First-principles data

At the DFT (r2SCAN) level, an O atom (bonded to 3 Ga; 3.17 Å from the defect) at an O vacancy (charge +2; the missing O was bonded to 1 In and 2 Ga; nearest metals In at 2.3 Å, Ga at 2.5 Å, Ga at 2.9 Å, Ga at 3.1 Å and Ga at 3.3 Å) in amorphous In-Ga oxide (In:Ga = 1:5) (remark: such values missed their lab check; a learned potential made the glass; includes a lasting rearrangement of the glass) shows a C_Q (e²qQ/h) of ¹⁷O of 4.81 MHz and an asymmetry η_Q of the quadrupole coupling tensor of 0.53.